{"compound": "AlGaGeO5", "space_group": "Cmc21", "method": "TM", "remark": "doubtful: it includes the strain energy of another functional's geometry", "heat of formation [eV per atom]": -2.21}
{"compound": "ordered IrIn0.2Al0.8(101) surface", "space_group": "P4/mmm", "system": "slab thickness = 8.8 Å", "method": "DFT-PBEsol", "work function Φ [eV]": 4.19}
{"compound": "V3Rh2Pt3", "space_group": "Pm", "method": "MACE-MPA-0 (machine-learned potential)", "aggregate shear-wave velocity VS [km/s]": 2.573, "elastic Debye temperature θD [K]": 353.6}
{"compound": "rock-salt InAs", "space_group": "Fm-3m", "system": "Ir substituting for In, 1 in 16", "method": "DFT-PBEsol", "electronic density of states near the Fermi level (within about 0.4 eV) [states/eV per atom]": 0.490}
{"compound": "matlockite-type BaFCl(100) surface", "space_group": "P4/nmm", "system": "slab thickness = 8.7 Å", "method": "DFT-r2SCAN", "γ_surf [J/m^2]": 0.48}
{"compound": "PdNi4", "space_group": "I4/mmm", "method": "DFT-HSE06", "electronic density of states near the Fermi level (within about 0.2 eV) [states/eV per atom]": 0.381, "spin polarization near the Fermi level [%]": -41.28, "largest on-site spin moment [μB]": 1.111}
{"compound": "Cr2Hf2C3(001) surface", "space_group": "C2/m", "system": "slab thickness = 9.7 Å", "method": "DFT-PBEsol", "calculated Eg [eV]": 0.00}
{"compound": "AuCu3-type YbSn3", "method": "DFT-HSE06", "remark": "doubtful", "electronic density of states near the Fermi level (within about 0.2 eV) [states/eV per atom]": 0.219, "average electron speed at the Fermi level [10⁵ m/s]": 8.386}
{"compound": "InAu2Sb(110) surface", "space_group": "P4/mmm", "system": "slab thickness = 11.2 Å", "method": "DFT-HSE06", "calculated Eg [eV]": 0.00}
{"compound": "SrRuSi3", "space_group": "I4mm", "system": "Al replacing Si (4-fold site), on 1 of 27 sublattice sites", "method": "DFT-HSE06", "electronic density of states near the Fermi level (within about 0.4 eV) [states/eV per atom]": 0.394}
{"compound": "Cu2Ge(100) surface", "space_group": "P4/nmm", "system": "slab thickness = 9.2 Å", "method": "DFT (LDA)", "remark": "doubtful: it includes the strain energy of another functional's geometry", "γ_surf [J/m^2]": 1.42}
{"compound": "W2IrPt", "space_group": "P4/mmm", "method": "DFT-PBEsol", "volume [Å³ per atom]": 14.9}
{"compound": "Ti4AlGeN2(11-20) surface", "space_group": "P-6m2", "system": "slab thickness = 4.5 Å", "method": "DFT-r2SCAN", "electronic density of states near the Fermi level (within about 0.2 eV) [states/eV per atom]": 0.720}
{"compound": "CaAu2GeS2Se2", "space_group": "C2", "method": "PET-MAD-S 1.6 (machine-learned potential)", "volume [Å³ per atom]": 25.7}
{"compound": "Zr2Fe3Si", "space_group": "P63/mmc", "system": "(10-10) surface, 12.8 Å film", "method": "DFT-PBEsol", "work function Φ [eV]": 3.83}
{"compound": "Ti2SiN", "space_group": "P6_3/mmc", "system": "neutral vacancy on the Ti sublattice, 32-atom supercell", "method": "MVS", "electronic density of states near the Fermi level (within about 0.4 eV) [states/eV per atom]": 0.406}
{"compound": "Co3In2O8", "space_group": "C2/m", "method": "N12", "electronic density of states near the Fermi level (within about 0.4 eV) [states/eV per atom]": 0.612, "spin polarization near the Fermi level [%]": -30.55, "largest on-site spin moment [μB]": 0.310}
{"compound": "Mg4RhAu2Ag", "space_group": "R-3m", "system": "neutral vacancy on the Mg sublattice (next to 1 Ag, 4 Au, 6 Mg and 3 Rh), 32-site supercell, all Δμ = 0 relative to the elemental phases", "method": "BEEF-vdW", "remark": "doubtful: it includes the strain energy of another functional's geometry", "defect formation energy [eV]": 1.25}
{"compound": "CsSnFBr2(010) surface", "space_group": "P2_1/m", "system": "slab thickness = 13.1 Å", "method": "r2SCAN+D3(BJ)+SOC", "remark": "doubtful: the cells may differ in a second way, such as a distortion that only some of them made, so their differences needn't come from the stated change", "electron affinity χ [eV]": 2.22}
{"compound": "W2S3Te", "space_group": "P2/m", "system": "sheet, 2 layers", "method": "TASK", "IP [eV]": 5.77}
{"compound": "Co2Cu2Al(10-11) surface", "space_group": "R-3m", "system": "slab thickness = 8.8 Å", "method": "DFT-HSE06", "electronic density of states near the Fermi level (within about 0.2 eV) [states/eV per atom]": 0.181, "spin polarization near the Fermi level [%]": 18.88, "largest on-site spin moment [μB]": 2.002}
{"compound": "HfMoFe4", "space_group": "F-43m", "system": "neutral Mo-on-Hf antisite defect, 24-atom supercell", "method": "DFT-PBEsol", "average outward displacement of the defect's nearest neighbors [Å]": -0.055, "maximum host-atom displacement [Å]": 0.152}
{"compound": "Mg2Zn5O7", "space_group": "R-3m", "system": "Al replacing Zn (site 2 of 3), dopant: Al, 6.67%", "method": "DFT-r2SCAN", "calculated widest DOS gap near the Fermi level EF [eV]": 2.128, "calculated ε(lowest unoccupied) − ε(highest occupied) [eV]": 0.000}
{"compound": "HfPtPdCu", "space_group": "I-4m2", "system": "(100) surface, 5.9 Å film", "method": "r2SCAN+SOC", "electronic density of states near the Fermi level (within about 0.2 eV) [states/eV per atom]": 0.782}
{"compound": "BaHfAsPO8", "space_group": "Cm", "method": "mBEEF", "remark": "doubtful: it includes the strain energy of another functional's geometry", "mixing enthalpy with respect to C2/m BaHfP2O8 and C2/m BaHfAs2O8 [meV per atom]": 4.931}
{"compound": "Al2InAs3", "space_group": "Cmc21", "method": "DFT-PBEsol", "longitudinal sound velocity vl (polycrystalline) [km/s]": 5.004, "aggregate shear-wave velocity VS [km/s]": 2.753, "elastic Debye temperature θD [K]": 315.0}
{"compound": "trirutile Ta2VO6", "system": "W replacing Ta, on 1 of 8 sublattice sites", "method": "DFT-r2SCAN", "remark": "not the ground state", "a [Å]": 4.766, "cell length c [Å]": 9.072, "average distance from the dopant site to its 6 nearest neighbors [Å]": 1.989, "relative change in volume per atom [%]": -0.652}
{"compound": "Sc2HfCu", "system": "(110)-oriented film, ca. 9 Å thick, in the ordered crystal's own setting, outermost Cu sites occupied by Ag", "method": "HISS", "calculated Eg [eV]": 0.00}
{"compound": "Nb2ZrVB3", "space_group": "Cm", "method": "DFT-PBEsol", "longitudinal sound velocity vl (polycrystalline) [km/s]": 6.936, "aggregate shear-wave velocity VS [km/s]": 3.916, "elastic Debye temperature θD [K]": 547.2}
{"compound": "Lu2AuCu", "space_group": "Pmc2_1", "method": "r2SCAN+SOC", "remark": "doubtful: it includes the strain energy of another functional's geometry", "heat of formation [eV per atom]": -0.63}
{"compound": "RbCuO2(100) surface", "space_group": "Cmcm", "system": "slab thickness = 9.7 Å", "method": "HISS", "remark": "doubtful: it includes the strain energy of another functional's geometry", "γ_surf [J/m^2]": 0.22}
{"compound": "Ti2Ag5", "space_group": "I4/mmm", "system": "(110) surface, 10.2 Å film", "method": "DFT-r2SCAN", "mean distance to the closest neighbouring atom [Å]": 2.821, "film thickness t from the outermost nuclear positions [Å]": 8.327, "min. internuclear distance [Å]": 2.724}